Task: estimate the PBE0-D3(BJ)//ωB97X-D3(BJ) result for the gas-phase ligand exchange Ir(hfac)(CO)2 + BH3 → IrH(CO)2 + BH2OC(CF3)(CHC(CF3)(O)) (hfac: hexafluoroacetylacetonate) (remark: not checked against measurements).
Answer: singlet TS enthalpy at 298 K with respect to the isolated reactants (step 1 of 2) -0.7 kJ mol⁻¹

Q: What does r²SCAN ΔSCF on r²SCAN+rVV10 geometries give for an F atom (in F2Si; bonded to Si; one of 2 alike) of the adsorbed product of the step O-H* + O-SiF3* → (O)2SiF2* + HF (earlier: SiF4 binds at O-H and loses F as HF) on amorphous SiO₂ surface at a coverage of 4.1 OH per nm² (at a coverage of 0.69/nm²) (remark: not checked against measurements; one small patch, and a learned potential made the glass; the surface is metastable, as it has a lower form; the product may have lower forms)?
A: The F 1s binding energy shift relative to F bonded to Si in gas-phase SiF₄ is -1.27 eV, the F 1s CLS in the initial-state approximation, relative to F bonded to Si in isolated SiF₄ molecules is -0.33 eV and the F 1s BE shift due to final-state effects, referenced to F bound to Si in SiF₄ vapor is -0.94 eV.

Task: estimate the HSE06-D3(BJ)//r²SCAN+rVV10 result for the reaction H2O → OH* + H* (dissociative adsorption) on bare β-Si3N4(0001) (computational cell spanning 1.50 nm^2).
Answer: calculated E_LUMO − E_HOMO of the thin slab before the step (surface states counted) 3.77 eV, E_HOMO (slab, vs. vacuum, before reaction) -6.76 eV and vacuum-referenced LUMO level of the slab prior to the reaction -2.99 eV

Task: estimate the r²SCAN on HSE06 geometries result for Ru on Al's site in α-Al2O3 in R-3c (charge +2, spin 3/2, about C3 symmetry, nucleus: Al with 6 O at 1.80 to 2.06 Å, 2.88 Å from the atom with the most spin, mean of 3 alike).
Answer: ²⁷Al quadrupolar coupling constant -3.32 MHz and N↑ − N↓ in the atom's Voronoi cell 0.004 electrons

Q: What does PBEsol on r²SCAN+rVV10 geometries give for perovskite SrHfO₃ with 1 La and 1 Na both substituting for Sr per 8 formula units (unstressed, most stable arrangement identified, Pm space group, pseudo-cubic notation with a ≤ b ≤ c) (remark: not checked against measurements)?
A: The mean Z*aa(O) is -2.73 e, the mean O BEC along b is -2.73 e and the mean Z*cc(O) is -2.75 e.

Task: estimate the PBEsol on HSE06 geometries result for Ca on Al's site next to Ca on Al's site in wurtzite AlN in P63mc (charge +1, spin 3/2, about C1 symmetry, nucleus: Al with 4 N at 1.86 to 1.90 Å, 3.92 Å from the atom with the most spin) (remark: the ground state is unsure; the isotropic part lacks core polarization).
Answer: ²⁷Al Fermi contact coupling A_iso -6.42 MHz and ²⁷Al anisotropic hyperfine constant b (A∥ = a + 2b) 0.14 MHz

Task: estimate the PBEsol result for Sc-substituted m-phase Hf₀.₂₅Zr₀.₇₅O₂ (P21/c) with a Sc cation fraction of 12.5% and a compensating O-vacancy fraction of 3.12% (zero stress, one Zr₂₁Hf₇Sc₄O₆₂ special quasirandom structure (SQS)) (remark: not checked against measurements).
Answer: min(apc, bpc, cpc) 5.137 Å, median of the three pseudocubic lattice parameters 5.179 Å and longest edge of the pseudocubic cell 5.285 Å

Task: estimate the harmonic transition-state theory on rev-vdW-DF2 result for the step from cyclo[C(CH₂CH₂)CHCHCHCH]* and O* (initial state) to cyclo[C(CH₂CH)CHCHCHCH]* and OH* (final state) on the Ir(100) facet (remark: this method missed its lab check on barriers).
Answer: log10(k_rev/s⁻¹) at 300 °C, per site at unit coverages 3.8

Task: estimate the PBEsol ΔSCF on r²SCAN+rVV10 geometries result for a C atom (in C2H6N; bonded to 3 H and N; C-N 1.44 Å; one of 3 alike) of the adsorbed product of the step Hf(NMe2)3* → Hf(NMe2)2* + NMe2* (earlier: Hf(NMe2)4 dissociates at its bond to NMe2) on clean monoclinic ZrO₂(1̄11) slab (at a coverage of 0.75/nm²) (remark: not checked against measurements; the product may have lower forms).
Answer: carbon 1s core-electron binding-energy shift relative to C bonded to 3 H and N in gaseous Hf(NMe2)4, averaged over 8 such atoms -0.68 eV

Task: estimate the r²SCAN-D4//ωB97X-D3(BJ) result for the gas-phase conversion of IrF₆ to Ir(OOH)F₅ via protonolysis by H₂O₂ with release of HF (remark: the same calculation in ωB97M-V missed its lab check on activation energies; strong spin-orbit coupling is left out).
Answer: enthalpic barrier on the quartet potential energy surface at 298 K with respect to infinitely separated reactants 47.7 kJ mol⁻¹

Q: What does PBE0-D3(BJ)//ωB97X-D3(BJ) give for the post-reactive complex in the gas-phase reaction of Mo(CH₂CHCH₂)₄ with HI to give Mo(CH₂CHCH₂)₃I and CH₃CHCH₂ (singlet spin state) (remark: not checked against measurements)?
A: The H(298 K) − ΣH(free reactants, 298 K) is -98.4 kJ mol⁻¹.

Task: estimate the DD-PBE0 on HSE06 geometries result for F incorporated on the O sublattice neighboring Ti incorporated on the Hf sublattice in o-HfO₂ in No. 29 (charge -1, spin 1, on the O site with 3 Hf at a mean 2.10 Å, about C1 symmetry, nucleus: Ti with 6 O at 2.16 to 2.39 Å and 1 F at 2.20 Å, part of the defect and with the most spin) (remark: the electron may be partly the host's own).
Answer: N↑ − N↓ in the atom's Voronoi cell 1.659 electrons

Q: What does harmonic transition-state theory on RPBE//rev-vdW-DF2 give for CH₃CH₂OH(ads) → CH₃CH₂O(ads) + H(ads) on Ru(0001) with 1.3 nm⁻² of preadsorbed hexafluoroacetylacetonate (1.59 nm² cell, hfac: hexafluoroacetylacetonate) (remark: the barrier may be too high, as the path starts above the reactants' lowest state)?
A: The log10 k_fwd (s⁻¹) at 200 °C is 2.2, the log10 k_fwd (s⁻¹) at 300 °C is 4.1, the log10 k_fwd (s⁻¹) at 400 °C is 5.5 and the log10(k_rev/s⁻¹) at 300 °C, per site at unit coverages is -0.5.

Q: What does B3LYP-D4/C-PCM give for the cleavage of the In–N bond by aqueous OH⁻ in the InF₂(H₂O)-NHIn(OH)₂(H₂O) cluster model of InN (3 extra explicit H2O, [etchant] = 1 M, hydrolysis pathway) (remark: this method missed its lab check; the metal has fewer neighbors than in many solids, so may react far more easily than its film; the metal may hold too few waters; ωB97M-V's barriers on metals are below measured ones; forms with a further bridge, which can be much lower, were left out)?
A: The Gibbs free energy at 25 °C of the upper point relative to the lower point (points taken from the ωB97M-V barrier) is 65.2 kJ mol⁻¹.

Q: What does RPBE give for a single Ga adatom on bare tetragonal W2N(001), of the β-Mo2N type (remark: the same calculation in r2SCAN+rVV10 missed its lab check on metal adatoms; the surface is metastable, as it has a lower form)?
A: The adatom adsorption energy, E_ads = E(slab+atom) − E(slab) − E(atom) is -3.090 eV.

Task: estimate the PBEsol result for B atoms randomly occupying interstitial sites in cubic RuAl in No. 221 (N_defects/N_sites = 6.1/100).
Answer: atomic RMSD from ideal lattice sites 0.20 Å, maximum principal strain relative to the perfect crystal at equal volume, in any cell, ±2 percentage points 1.5 %, average CN (interstitial–Al) 2 and average CN (interstitial–Ru) 4

Q: What does B3LYP-D4/C-PCM give for the intermediate in the aqueous oxidation of the Ga-As bond of Ga(OH)2(H2O)-AsH2 (a cluster model of GaAs) by H2O2 (6 further explicit waters, etchant at 1 mol/L, multistep oxidation; at this point: with the bond whole and a new group other than water on the metal)?
A: The r(Ga–As_leaving) is 2.418 Å.

Q: What does rev-vdW-DF2 give for scission of surface-bound RhCl(PF₃)₂ into surface-bound RhCl(PF₃) and PF₃ on Rh(111) predosed with Al to 11.4 atoms/nm² (periodic surface cell of 1.57 square nanometres) (remark: this method missed its lab check on clean surfaces' barriers; the surface itself rearranges; counts from the reactant's rearranged layer; the top may be too high, as its layer is in a higher form than the reactant's; the search may have missed a lower arrangement of the layer; the clean surface's value is doubtful)?
A: The transition-state destabilisation relative to the clean surface, both energies referenced to the gas (positive = less stable) is -0.20 eV.

Q: What does harmonic transition-state theory on RPBE//rev-vdW-DF2 give for the reaction Ti(CH3)2Cp2* + H* → Ti(CH3)Cp2* + CH4* on Si-terminated TiSi(210) (axes b < c < a)?
A: The log10 of the forward rate constant in site⁻¹ s⁻¹ at 200 °C and unit coverages is 5.3, the log10 of the forward rate constant in site⁻¹ s⁻¹ at 300 °C and unit coverages is 6.8, the log10 of the forward rate constant in site⁻¹ s⁻¹ at 400 °C and unit coverages is 7.8 and the log10(k_rev/s⁻¹) at 300 °C, per site at unit coverages is 1.3.

Q: What does r2SCAN give for InAlP₂ in the P-4m2 structure with 6.25% substitution of In by Mg (6.8×10²⁰ cm⁻³) (chemically ordered alloy, periodic neutral impurities, r2SCAN lattice of the undoped host, spin-orbit coupling neglected) (remark: the same calculation in HSE06 missed its lab check)?
A: The optical hole mass with EF shifted rigidly in the undoped host bands to give the same hole count is 0.661 mₑ and the unscreened Drude plasma frequency of the pure host with equivalent rigid-band hole doping is 1.19 eV.

Q: What does HSE06 on r²SCAN geometries give for a Ga atom (bonded to 4 O at 1.84 to 1.86 Å) (the higher in coupling of 2 such) in amorphous Ga₂O₃ (quenched sample no. 8, free of defects) (remark: such values missed their lab check; a learned potential made the glass)?
A: The ⁷¹Ga QCC (C_Q) is 6.9 MHz.

Task: estimate the r²SCAN+rVV10 result for an O vacancy near the interface of Al-doped HfO2/SiO2 on Si(001) (0.8 Å into the amorphous SiO2 from interface 2, the first interface of SiO2 with HfO2, total charge 0, reaction: Si-Si + HF → Si-F + H-Si) (remark: one path at one site in one model; may include a change elsewhere in the stack; not checked against measurements).
Answer: initial-state energy relative to the isolated neutral site and gas-phase HF -0.33 eV, apparent reaction barrier measured from the isolated neutral site and gaseous HF 0.45 eV and ΔEFS vs. neutral site + HF(g) -1.79 eV

Task: estimate the ωB97M-V//ωB97X-D3(BJ) result for the gas-phase reaction Hf(CH3O)(MeCp)2(CH3) + HOSiH2OSiH2OH → Hf(OSiH2OSiH2OH)(CH3O)(MeCp)(CH3) + MeCpH (path: direct proton transfer from the second OH; second reactant: a molecular model of a pair of neighbouring silanols; surface modeled: silica; MeCpH: 1-methylcyclopentadiene).
Answer: ratio of the Eckart tunneling-corrected to the uncorrected rate constant for the highest TS at 100 °C 2.7, ratio of the Eckart tunneling-corrected to the uncorrected rate constant for the highest TS at 200 °C 1.8, ratio of the Eckart tunneling-corrected to the uncorrected rate constant for the highest TS at 300 °C 1.5 and ratio of the Eckart tunneling-corrected to the uncorrected rate constant for the highest TS at 400 °C 1.4

Task: estimate the r²SCAN+rVV10 result for the ligand transfer F* + Al(C2H5)3 → C2H5* + AlF(C2H5)2, which hands C2H5 to a top Li atom (originally bonded to 5 F) on (100) LiF surface (in-plane supercell area: 1.18 nm2) (remark: this method missed its lab check on barriers; a higher saddle may lie on the way; a lower path may exist; the saddle covers only part of the step).
Answer: activation energy from the adsorbed state 2.33 eV, ETS − E_separated reactants 1.09 eV, backward barrier from an intermediate 1.40 eV and max_(i<j) (Ej − Ei) along the reaction path, including desorption 2.83 eV

Q: What does r2SCAN give for an O vacancy near the interface of HfO2 on GaAs(110) (0.0 Å into the GaAs from interface 1, the upper (110) face of GaAs against HfO2, at a site bonded to 1 Ga + 1 Hf) (remark: one site in one model; shallow levels aren't counted)?
A: The stable charge from the valence band maximum to the conduction band minimum of GaAs is 0.00 e.

Q: What does harmonic transition-state theory on r²SCAN+rVV10//rev-vdW-DF2 give for bond cleavage in Ta(CH₃)₂(NH₃)Cl₂* yielding Ta(CH₃)₂(NH₂)Cl₂* + H* on ε-TaN(101̄1) terminated by N atoms (remark: the same calculation in rev-vdW-DF2 missed its lab check on barriers; a bond is so stretched that an adsorbate may be little more than its pieces; further bonds break past the saddle)?
A: The log10(k_rev/s⁻¹) at 300 °C, per site at unit coverages is -6.5.

Q: What does DD-PBE0 on r²SCAN geometries give for nickel interstitial in hydrogenated SiCN glass, 39 at.% hydrogen (defect charge 0, ensemble average over cells) (remark: not checked against measurements; the glass is a bond-switching model)?
A: The migration barrier over 10 Å from the lowest-energy site is 1.81 eV.

Task: estimate the PBEsol result for HfO₂ (polar orthorhombic, No. 29) doped with La and Ta on 6.25% and 6.25% of the cation sites respectively ((001) film, 0% biaxial strain, Hf₂₈La₂Ta₂O₆₄ SQS cell, homogeneous polarization switching via Pbcm with O crossing the cation planes) (remark: the same calculation in r2SCAN+rVV10 missed its lab check; real films switch at far lower fields).
Answer: homogeneous-switching coercive field from the path's steepest slope, forward 17.9 MV/cm and intrinsic coercive field from max. dE/dP along the path, backward switching 17.4 MV/cm

Task: estimate the binary-encounter-Bethe (BEB) theory on G0W0 levels//ωB97X-D3(BJ) result for gaseous Y(NH2)(OiPr)2 (name: amidodiisopropoxoyttrium) (remark: not checked against measurements).
Answer: total electron-impact ionization cross section at 10 eV 0.304 Å², total electron-impact ionization cross section at 12 eV 1.49 Å², total electron-impact ionization cross section at 15 eV 4.48 Å², total electron-impact ionization cross section at 20 eV 10.9 Å², total electron-impact ionization cross section at 30 eV 20.0 Å² and total electron-impact ionization cross section at 50 eV 27.6 Å²

Experimentally, CdTe (F-43m) has a defect level above the valence band of 146 meV, or 0.146 eV (for Cu, acceptor, Cd site, photoluminescence) and a defect level above the valence band of 0.15 eV (for Cu, acceptor, photoluminescence).
Task: estimate the r2SCAN result for Cu on Cd's site in zinc-blende CdTe in F-43m (net spin 1 μB at charge 0 and 0 μB at charge -1) (remark: this method missed its lab check).
Answer: trap level Et − Ev (0/−) 0.23 eV and trap depth Ec − Et (0/−) 0.94 eV

Task: estimate the DD-r²SCAN result for N on O's site in bixbyite In2O3 in Ia-3 (net spin 0 μB at charge +5 and 1 μB at charge +4) (remark: it has rearranged away from the named sites; an unsure charge correction; the same atoms are lower as another defect).
Answer: generalized coordinate change ΔQ, charge states +5/+4 3.64 amu^½ Å and max. atomic displacement, +5/+4 0.27 Å

Q: What does LAK on r²SCAN geometries give for a metal with a share of the trapped electrons at interstitial H (charge -1; with two electrons trapped on metals) in amorphous oxide of In and Ga in the atomic ratio 3:1 (remark: such values missed their lab check, which had only other elements; a learned potential made the glass; most sites may ionize in a larger cell; some sites aren't minima in HSE06; most sites include a lasting rearrangement of the glass; most sites are probably less stable than at charge +1)?
A: The absolute value of C_Q(¹¹⁵In), averaged over the 13 sites with 5-fold oxygen coordination is 210 MHz.